Calculated properties

According to HSE06 hybrid DFT, YTlB2O6 (R-3) has a theoretical bandgap energy of 4.04 eV.

At the DFT-LDA level, FeCo3N (Pm-3m) (+2.4% [110] uniaxial strain) shows a theoretical bandgap energy of 0.00 eV.

At the r2SCAN meta-GGA level, Nb2PtLi3 (Pmm2) (on the lattice of Nb2PtPd3) shows a theoretical bandgap energy of 0.00 eV.

At the optB88-vdW level, PtSSe (I2_12_12_1) shows a theoretical bandgap energy of 0.00 eV.

According to HSE06+D3(BJ), PtTa2S2Se4 (P3m1) has a theoretical bandgap energy of 0.00 eV.

According to HSE12s, Sc2NiInO6 (R3) has a theoretical bandgap energy of 0.00 eV.

At the r2SCAN meta-GGA level, Ag2CuSbSe4 (Fmm2) shows a theoretical bandgap energy of 0.00 eV.

At the r2SCAN meta-GGA level, C7H5P (Pc) shows a theoretical bandgap energy of 2.94 eV.

According to B1WC, Cs2MgGeS4 (I-42m) has a theoretical bandgap energy of 3.96 eV.

According to WC, CdScRhPt (F-43m) has a theoretical bandgap energy of 0.00 eV.

According to rVV10, C14H14N4O6 (P-1) (at 4.5 GPa) has a theoretical bandgap energy of 1.82 eV.

According to GGA-PBEsol, CoAlGe (I-4m2) has a theoretical bandgap energy of 0.00 eV.